crystal; theory; result
interface of YGa₀.₂₅Sc₀.₇₅O₃ with LaAl₀.₅Y₀.₅O₃, coherently strained to (001)-oriented SrTiO₃; a dielectric-dependent hybrid+SOC; "hole barrier from YGa₀.₂₅Sc₀.₇₅O₃ into LaAl₀.₅Y₀.₅O₃ 0.0385 eV; calculated band gap of YGa₀.₂₅Sc₀.₇₅O₃ 6.86 eV; calculated band gap of LaAl₀.₅Y₀.₅O₃ 6.82 eV"
Sr0.5Pb0.5TiO3/SrTiO3 on SrTiO3(001); a dielectric-dependent hybrid+SOC; "hole barrier from Sr₀.₅Pb₀.₅TiO₃ into SrTiO₃ 0.843 eV; calculated band gap of Sr₀.₅Pb₀.₅TiO₃ 2.54 eV; calculated band gap of SrTiO₃ 3.45 eV"
interface of KTaO₃ with SrTiO₃, coherently strained to (001)-oriented KTaO₃; a dielectric-dependent hybrid+SOC; "hole barrier from KTaO₃ into SrTiO₃ -0.402 eV; calculated band gap of KTaO₃ 3.77 eV; calculated band gap of SrTiO₃ 3.37 eV"